Calculated properties

Crystal, System, Method, RPA energy of atop CO relative to its most stable non-atop site [eV]
L12 ZrPt3, "(111) face, sites: 2", the study of adsorption in the RPA (on RPBE's orbitals and structures), -0.04